NbW2MoS8 in Pmm2, +1.2% shear strain between [001] and [100] by r2SCAN → density of states within about 0.4 eV of the Fermi level 0.264 states/eV per atom
TiTa3Si2C6 in P3m1 by r2SCAN+rVV10 → density of states within about 0.4 eV of the Fermi level 0.235 states/eV per atom
Al3B3Sb4As2 in P3m1, -2.4% biaxial strain in the (0001) plane, other dimensions held by HSE06 → density of states within about 0.4 eV of the Fermi level 0.098 states/eV per atom, energy relative to the unstrained cell 14.71 meV/atom, mean in-plane stress, positive in tension -4.690 GPa
Zr4SSe6Te in P3m1 by r2SCAN+D3(BJ) → density of states within about 0.4 eV of the Fermi level 0.192 states/eV per atom, shear modulus (Hill average) 22.72 GPa, Young's modulus (Hill average) 55.48 GPa, elastic constant C11 109.7 GPa, elastic constant C12 22.21 GPa, elastic constant C13 9.42 GPa
AgBi2F8 in C2/m by r2SCAN → density of states within about 0.4 eV of the Fermi level 0.288 states/eV per atom
NbWFe2Co8 in P-4m2 by N12 → density of states within about 0.4 eV of the Fermi level 1.408 states/eV per atom, spin polarisation near the Fermi level -49.16 %, largest spin moment on one atom 2.505 μB
MgFeIr in Imma, spins up-down-up-down by LDA → density of states within about 0.4 eV of the Fermi level 1.062 states/eV per atom, largest spin moment on one atom 1.786 μB, energy relative to the parallel start 62.71 meV per Fe atom
Ni5CoCu4Bi2 in Cm by r2SCAN (remark: doubtful: it relaxed to a cell whose proportions differ from the given one's by over 8%) → density of states within about 0.4 eV of the Fermi level 0.658 states/eV per atom, spin polarisation near the Fermi level -31.61 %, largest spin moment on one atom 2.102 μB
InCrO2 in C2/m, +0.75% biaxial strain in the (010) plane by r2SCAN → density of states within about 0.4 eV of the Fermi level 0.053 states/eV per atom, largest spin moment on one atom 2.831 μB, energy relative to the unstrained cell 1.458 meV/atom, mean in-plane stress, positive in tension 2.675 GPa
MnRuSi in Cm, on the lattice of MnFeSi by PBEsol → density of states within about 0.4 eV of the Fermi level 0.299 states/eV per atom, largest spin moment on one atom 2.072 μB
Cr2Ru5Rh5 in P4mm, P4mm order with 62% unlike pairs by PBEsol → density of states within about 0.4 eV of the Fermi level 1.114 states/eV per atom, energy relative to the Pmmm order -4.391 meV/atom
V2Sn2S3Se5 in P3m1, spins ferromagnetic by rev-vdW-DF2 → density of states within about 0.4 eV of the Fermi level 0.494 states/eV per atom, spin polarisation near the Fermi level 67.22 %, largest spin moment on one atom 1.272 μB
MnCo3Ga2 in P-3m1, at 3 GPa by PBEsol → density of states within about 0.4 eV of the Fermi level 0.650 states/eV per atom, spin polarisation near the Fermi level 42.57 %, largest spin moment on one atom 2.667 μB
MnNi2Al3 in P4/mmm by PBEsol+SOC → density of states within about 0.4 eV of the Fermi level 0.472 states/eV per atom, largest spin moment on one atom 2.332 μB, largest orbital moment on one atom, in size 0.023 μB
TaWMo2S8 in Cm by r2SCAN → density of states within about 0.4 eV of the Fermi level 0.246 states/eV per atom
Mn7Pd9 in I4/mmm by MS0 → density of states within about 0.4 eV of the Fermi level 0.335 states/eV per atom, spin polarisation near the Fermi level 7.67 %, largest spin moment on one atom 4.194 μB
WTa3Te8 in P-6m2 by SCAN → density of states within about 0.4 eV of the Fermi level 0.549 states/eV per atom
Ba3FeSn2O9 in P-3m1 by MS2 → density of states within about 0.4 eV of the Fermi level 0.092 states/eV per atom, spin polarisation near the Fermi level 96.91 %, largest spin moment on one atom 3.410 μB
YTiNi in Pnma, on the lattice of ScTiNi by r2SCAN+rVV10 → density of states within about 0.4 eV of the Fermi level 0.770 states/eV per atom
SrPd4O8 in R-3m, +3% biaxial strain in the (0001) plane, other dimensions held by AM05 (remark: doubtful: the average over energy may be far from the value at the Fermi level itself, and can even change the other way) → density of states within about 0.4 eV of the Fermi level 0.732 states/eV per atom
Cu2CrSiSe4 in Pmn21 by PBEsol → density of states within about 0.4 eV of the Fermi level 0.388 states/eV per atom, spin polarisation near the Fermi level 98.60 %, largest spin moment on one atom 3.547 μB
Hf3NiCo2 in P-3m1 by PBEsol → density of states within about 0.4 eV of the Fermi level 0.944 states/eV per atom, spin polarisation near the Fermi level -0.51 %, largest spin moment on one atom 0.448 μB
Zr4Si4Te2SeS in Aem2 by TASK → density of states within about 0.4 eV of the Fermi level 0.152 states/eV per atom
Ba3SrRh2O9 in P-3m1, at 3 GPa by PBEsol → density of states within about 0.4 eV of the Fermi level 0.476 states/eV per atom, spin polarisation near the Fermi level -28.87 %, largest spin moment on one atom 1.053 μB
Cu3AgAl3 in P1, P1 order with 42% unlike pairs by LDA → density of states within about 0.4 eV of the Fermi level 0.293 states/eV per atom
ScMn3S4 in R-3m by PBEsol → density of states within about 0.4 eV of the Fermi level 0.446 states/eV per atom, largest spin moment on one atom 3.854 μB
HgPb2Sn3Te5Se in Cm by WC → density of states within about 0.4 eV of the Fermi level 0.265 states/eV per atom
Ba2FeCu3Ga10 in Cm, at 10 GPa by PBEsol → density of states within about 0.4 eV of the Fermi level 0.361 states/eV per atom
MnRuRhGa in R3m, at 3 GPa by PBEsol → density of states within about 0.4 eV of the Fermi level 0.617 states/eV per atom, largest spin moment on one atom 3.097 μB
Ti4GeN2 in Cmcm by r2SCAN → density of states within about 0.4 eV of the Fermi level 0.479 states/eV per atom
ScAg2O4 in I41/a by LAK (remark: doubtful: the average over energy may be far from the value at the Fermi level itself, and can even change the other way) → density of states within about 0.4 eV of the Fermi level 0.507 states/eV per atom
HfTa3Nb2Ru6 in P4mm by optB88-vdW → density of states within about 0.4 eV of the Fermi level 0.872 states/eV per atom